Relaxed structures from a DFT study of cyclo[CH2CH2CHCHCH] adsorbed on Al/Cu-terminated θ-CuAl2(101)

They can include metastable forms and reference structures, such as a clean host or a free molecule. Learned potentials proposed many of the starting structures, and made any amorphous part.

A slab (Al48C5Cu24H7), relaxed in rev-vdW-DF2 with the first 30 atoms held:
84
Lattice="12.0884 0 0 -3.0221 11.6434 0 0 0 22.5" pbc="T T F"
Al 3.979 2.763 6
Al 10.023 2.763 6
Al 0.957 6.644 6
Al 7.001 6.644 6
Al -2.065 10.525 6
Al 3.979 10.525 6
Cu 0 1.254 6.348
Cu 6.044 1.254 6.348
Cu 3.022 5.135 6.348
Cu 9.066 5.135 6.348
Cu 0 9.016 6.348
Cu 6.044 9.016 6.348
Al 0.957 3.626 6.696
Al 7.001 3.626 6.696
Al 3.979 7.507 6.696
Al 10.023 7.507 6.696
Al 0.957 11.388 6.696
Al 7.001 11.388 6.696
Al 2.065 1.235 7.896
Al 8.11 1.235 7.896
Al -0.957 5.116 7.896
Al 5.088 5.116 7.896
Al 2.065 8.997 7.896
Al 8.11 8.997 7.896
Cu 3.022 3.607 8.244
Cu 9.066 3.607 8.244
Cu 0 7.488 8.244
Cu 6.044 7.488 8.244
Cu 3.022 11.369 8.244
Cu 9.066 11.369 8.244
Al 5.07 2.079 8.591
Al 11.116 2.082 8.596
Al 2.065 5.963 8.589
Al 8.111 5.981 8.589
Al -1.007 9.832 8.601
Al 5.077 9.835 8.614
Al 7.003 3.579 9.747
Al 0.965 11.323 9.743
Al 6.986 11.333 9.746
Al 0.982 3.555 9.757
Al 3.997 7.446 9.768
Al 10.033 7.452 9.821
Cu 3.015 2.042 10.141
Cu 9.039 2.062 10.109
Cu 0.012 5.904 10.123
Cu 6.033 5.932 10.138
Cu 3.013 9.807 10.146
Cu 9.033 9.807 10.248
Al 0.98 0.514 10.485
Al 6.976 0.527 10.487
Al 3.984 4.385 10.507
Al 10.081 4.358 10.456
Al 1.014 8.22 10.5
Al 7.039 8.271 10.56
Al 8.106 5.815 11.555
Al -0.928 9.759 11.551
Al 5.097 9.815 11.638
Al 5.038 2.017 11.668
Al 11.043 2.046 11.67
Al 2.03 5.88 11.663
Cu 3.072 0.428 12.025
Cu 9.012 0.484 11.975
Cu 0.068 4.268 12.031
Cu 6.066 4.323 12.03
Cu 3.073 8.203 12.042
Cu 9.136 8.111 12.176
Al 7.705 2.551 12.342
Al -1.284 6.307 12.308
Al 4.694 6.4 12.345
Al 1.706 10.302 12.338
Al 8.118 10.971 12.295
Al 1.711 2.511 12.364
H 7.037 8.52 13.863
C 8.044 8.882 14.092
H -1.533 10.761 14.065
C 8.383 10.33 14.192
C 9.079 8.072 14.494
H 8.967 7.001 14.663
H -0.896 8.606 14.795
C -2.268 10.355 14.782
H 7.643 10.877 14.799
C -1.908 8.885 15.132
H -2.216 11.013 15.661
H -1.933 8.704 16.222

A slab (Al48C5Cu24H7), relaxed in rev-vdW-DF2 with the first 30 atoms held:
84
Lattice="12.0884 0 0 -3.0221 11.6434 0 0 0 22.5" pbc="T T F"
Al 3.979 2.763 6
Al 10.023 2.763 6
Al 0.957 6.644 6
Al 7.001 6.644 6
Al -2.065 10.525 6
Al 3.979 10.525 6
Cu 0 1.254 6.348
Cu 6.044 1.254 6.348
Cu 3.022 5.135 6.348
Cu 9.066 5.135 6.348
Cu 0 9.016 6.348
Cu 6.044 9.016 6.348
Al 0.957 3.626 6.696
Al 7.001 3.626 6.696
Al 3.979 7.507 6.696
Al 10.023 7.507 6.696
Al 0.957 11.388 6.696
Al 7.001 11.388 6.696
Al 2.065 1.235 7.896
Al 8.11 1.235 7.896
Al -0.957 5.116 7.896
Al 5.088 5.116 7.896
Al 2.065 8.997 7.896
Al 8.11 8.997 7.896
Cu 3.022 3.607 8.244
Cu 9.066 3.607 8.244
Cu 0 7.488 8.244
Cu 6.044 7.488 8.244
Cu 3.022 11.369 8.244
Cu 9.066 11.369 8.244
Al 5.078 2.073 8.614
Al 11.082 2.07 8.602
Al 2.048 5.96 8.591
Al 8.094 5.963 8.596
Al -0.957 9.845 8.589
Al 5.089 9.862 8.589
Al 0.965 3.561 9.743
Al 6.987 3.571 9.748
Al 3.981 7.46 9.747
Al 10.048 7.436 9.757
Al 0.975 11.328 9.768
Al 7.011 11.333 9.821
Cu 3.013 2.045 10.146
Cu -0.007 5.924 10.141
Cu 6.017 5.944 10.109
Cu 3.011 9.813 10.138
Cu 9.078 9.786 10.123
Cu 9.033 2.045 10.248
Al 1.013 0.458 10.5
Al 3.955 4.408 10.487
Al 10.048 4.396 10.484
Al 7.058 8.241 10.456
Al 0.962 8.266 10.507
Al 7.039 0.509 10.56
Al 11.16 1.997 11.552
Al 5.097 2.053 11.639
Al 5.084 9.697 11.556
Al 2.017 5.898 11.668
Al 8.022 5.929 11.668
Al -0.992 9.762 11.663
Cu 3.073 0.441 12.042
Cu 0.05 4.31 12.026
Cu 5.992 4.365 11.975
Cu 9.134 8.15 12.031
Cu 3.044 8.204 12.03
Cu 9.135 0.35 12.177
Al 1.706 2.54 12.338
Al 8.125 3.214 12.297
Al 4.683 6.431 12.341
Al 7.782 10.189 12.309
Al 1.672 10.281 12.345
Al -1.311 6.393 12.364
H 7.035 0.77 13.862
C 8.043 1.126 14.093
H 10.563 2.995 14.071
C 8.388 2.573 14.193
C 9.074 0.312 14.495
H 5.935 10.884 14.664
H 11.189 0.837 14.799
C 9.825 2.591 14.786
H 7.65 3.123 14.8
C 10.178 1.119 15.136
H 9.878 3.248 15.666
H 10.151 0.937 16.226

A slab (Al48C5Cu24H7), relaxed in rev-vdW-DF2 with the first 30 atoms held:
84
Lattice="12.0884 0 0 -3.0221 11.6434 0 0 0 22.5" pbc="T T F"
Al 3.979 2.763 6
Al 10.023 2.763 6
Al 0.957 6.644 6
Al 7.001 6.644 6
Al -2.065 10.525 6
Al 3.979 10.525 6
Cu 0 1.254 6.348
Cu 6.044 1.254 6.348
Cu 3.022 5.135 6.348
Cu 9.066 5.135 6.348
Cu 0 9.016 6.348
Cu 6.044 9.016 6.348
Al 0.957 3.626 6.696
Al 7.001 3.626 6.696
Al 3.979 7.507 6.696
Al 10.023 7.507 6.696
Al 0.957 11.388 6.696
Al 7.001 11.388 6.696
Al 2.065 1.235 7.896
Al 8.11 1.235 7.896
Al -0.957 5.116 7.896
Al 5.088 5.116 7.896
Al 2.065 8.997 7.896
Al 8.11 8.997 7.896
Cu 3.022 3.607 8.244
Cu 9.066 3.607 8.244
Cu 0 7.488 8.244
Cu 6.044 7.488 8.244
Cu 3.022 11.369 8.244
Cu 9.066 11.369 8.244
Al 5.076 2.074 8.611
Al 11.085 2.072 8.592
Al 2.048 5.96 8.593
Al 8.095 5.966 8.596
Al -0.958 9.842 8.585
Al 5.09 9.862 8.598
Al 0.963 3.56 9.745
Al 6.983 3.581 9.736
Al 3.981 7.464 9.749
Al 10.051 7.434 9.752
Al 0.973 11.326 9.764
Al 7.022 11.333 9.819
Cu 3.012 2.046 10.144
Cu -0.011 5.917 10.143
Cu 6.015 5.948 10.109
Cu 3.016 9.818 10.146
Cu 9.078 9.779 10.12
Cu 9.031 2.046 10.234
Al 1.014 0.454 10.498
Al 3.949 4.414 10.485
Al 10.03 4.39 10.494
Al 7.045 8.245 10.466
Al 0.962 8.259 10.503
Al 7.04 0.516 10.576
Al 11.164 2.004 11.527
Al 5.095 2.059 11.629
Al 5.083 9.719 11.591
Al 2.009 5.894 11.674
Al 8.014 5.908 11.674
Al -0.997 9.754 11.657
Cu 3.071 0.441 12.038
Cu 0.036 4.301 12.033
Cu 5.984 4.37 11.973
Cu 9.13 8.135 12.023
Cu 3.043 8.204 12.03
Cu 9.149 0.364 12.157
Al 1.703 2.539 12.338
Al 8.061 3.134 12.301
Al 4.683 6.437 12.344
Al 7.795 10.182 12.318
Al 1.651 10.265 12.338
Al -1.324 6.377 12.362
H 6.451 0.455 13.853
C 8.46 2.673 14.238
C 9.303 1.446 14.262
H 10.396 1.467 14.27
C 8.544 0.317 14.454
H 5.923 10.966 14.642
C 7.102 0.692 14.719
H 6.261 2.743 14.652
H 8.947 3.552 14.687
C 7.173 2.217 14.974
H 6.686 0.133 15.571
H 7.296 2.4 16.056

A slab (Al48C5Cu24H7), relaxed in rev-vdW-DF2 with the first 30 atoms held:
84
Lattice="12.0884 0 0 -3.0221 11.6434 0 0 0 22.5" pbc="T T F"
Al 3.979 2.763 6
Al 10.023 2.763 6
Al 0.957 6.644 6
Al 7.001 6.644 6
Al -2.065 10.525 6
Al 3.979 10.525 6
Cu 0 1.254 6.348
Cu 6.044 1.254 6.348
Cu 3.022 5.135 6.348
Cu 9.066 5.135 6.348
Cu 0 9.016 6.348
Cu 6.044 9.016 6.348
Al 0.957 3.626 6.696
Al 7.001 3.626 6.696
Al 3.979 7.507 6.696
Al 10.023 7.507 6.696
Al 0.957 11.388 6.696
Al 7.001 11.388 6.696
Al 2.065 1.235 7.896
Al 8.11 1.235 7.896
Al -0.957 5.116 7.896
Al 5.088 5.116 7.896
Al 2.065 8.997 7.896
Al 8.11 8.997 7.896
Cu 3.022 3.607 8.244
Cu 9.066 3.607 8.244
Cu 0 7.488 8.244
Cu 6.044 7.488 8.244
Cu 3.022 11.369 8.244
Cu 9.066 11.369 8.244
Al 5.09 2.099 8.598
Al 11.131 2.08 8.585
Al 2.054 5.955 8.611
Al 8.063 5.953 8.592
Al -0.974 9.841 8.593
Al 5.073 9.847 8.596
Al 10.03 7.442 9.745
Al 3.961 7.462 9.737
Al 0.959 11.345 9.749
Al 0.974 3.564 9.764
Al 7.022 3.571 9.819
Al 7.029 11.315 9.752
Cu 9.079 2.017 10.12
Cu 3.016 2.056 10.146
Cu -0.009 5.927 10.144
Cu 2.993 9.829 10.109
Cu 9.056 9.798 10.143
Cu 6.009 5.928 10.234
Al 0.962 0.497 10.503
Al 7.044 0.484 10.466
Al 10.081 4.335 10.498
Al 0.928 8.295 10.485
Al 7.009 8.272 10.493
Al 4.018 4.398 10.576
Al 8.142 5.886 11.527
Al 5.083 1.957 11.592
Al 2.073 5.941 11.629
Al 11.092 1.992 11.657
Al -1.012 9.776 11.674
Al 4.993 9.791 11.674
Cu 3.044 0.442 12.03
Cu 9.131 0.373 12.022
Cu 0.05 4.322 12.038
Cu 9.103 8.183 12.033
Cu 2.963 8.251 11.974
Cu 6.126 4.246 12.156
Al 7.796 2.421 12.318
Al 1.652 2.503 12.338
Al -1.318 6.42 12.338
Al 5.044 7.019 12.302
Al 1.661 10.318 12.344
Al 7.743 10.259 12.362
H 3.431 4.355 13.857
C 5.45 6.561 14.238
C 6.288 5.329 14.261
H 7.381 5.344 14.267
C 5.523 4.205 14.455
H 5.92 3.208 14.641
C 4.084 4.588 14.722
H 3.254 6.644 14.661
H 5.944 7.438 14.684
C 4.164 6.112 14.979
H 3.666 4.03 15.575
H 4.293 6.293 16.061

A slab (Al48C5Cu24H7), relaxed in rev-vdW-DF2 with the first 30 atoms held:
84
Lattice="12.0884 0 0 -3.0221 11.6434 0 0 0 22.5" pbc="T T F"
Al 3.979 2.763 6
Al 10.023 2.763 6
Al 0.957 6.644 6
Al 7.001 6.644 6
Al -2.065 10.525 6
Al 3.979 10.525 6
Cu 0 1.254 6.348
Cu 6.044 1.254 6.348
Cu 3.022 5.135 6.348
Cu 9.066 5.135 6.348
Cu 0 9.016 6.348
Cu 6.044 9.016 6.348
Al 0.957 3.626 6.696
Al 7.001 3.626 6.696
Al 3.979 7.507 6.696
Al 10.023 7.507 6.696
Al 0.957 11.388 6.696
Al 7.001 11.388 6.696
Al 2.065 1.235 7.896
Al 8.11 1.235 7.896
Al -0.957 5.116 7.896
Al 5.088 5.116 7.896
Al 2.065 8.997 7.896
Al 8.11 8.997 7.896
Cu 3.022 3.607 8.244
Cu 9.066 3.607 8.244
Cu 0 7.488 8.244
Cu 6.044 7.488 8.244
Cu 3.022 11.369 8.244
Cu 9.066 11.369 8.244
Al 5.065 2.077 8.587
Al 11.12 2.086 8.594
Al 2.041 5.96 8.591
Al 8.08 5.952 8.579
Al -0.997 9.837 8.593
Al 5.089 9.849 8.621
Al 6.999 3.568 9.745
Al 10.042 7.423 9.707
Al 0.961 11.321 9.749
Al 0.973 3.57 9.758
Al 3.985 7.441 9.759
Al 7.024 11.363 9.758
Cu 3.001 2.034 10.141
Cu 9.042 2.059 10.125
Cu 6.02 5.918 10.145
Cu 3.002 9.8 10.142
Cu -0.014 5.914 10.15
Cu 9.028 9.812 10.194
Al 0.947 0.49 10.523
Al 6.976 0.518 10.482
Al 3.97 4.371 10.506
Al 10.046 4.364 10.494
Al 0.981 8.234 10.5
Al 7.001 8.237 10.515
Al 8.063 5.823 11.629
Al -0.973 9.741 11.587
Al 5.027 2.001 11.655
Al 11.067 1.983 11.668
Al 2.013 5.868 11.66
Al 5.016 9.775 11.652
Cu 9.129 8.099 11.942
Cu 3.046 0.416 12.026
Cu 9.024 0.448 11.975
Cu 0.026 4.282 12.036
Cu 6.043 4.303 12.031
Cu 3.042 8.183 12.035
Al 1.668 2.507 12.337
Al 7.7 2.543 12.325
Al 4.671 6.389 12.344
Al 1.664 10.272 12.34
Al 7.662 10.298 12.326
Al -1.347 6.342 12.361
C 8.154 10.076 14.316
H -2.022 11.316 14.384
H 8.644 9.101 14.455
H 9.265 0.666 14.676
C 9.01 11.247 14.656
H 5.968 9.893 14.785
C 6.906 10.285 15.209
C 11.33 0.569 15.284
C 9.89 0.164 15.45
H -0.36 1.537 15.592
H 7.077 9.765 16.169
H 9.455 0.438 16.424
